[DFT (PBEsol)] tetragonal Zr3Ba2Ra3O11 in P4/mmm: net magnetic moment = 0.00 μB per atom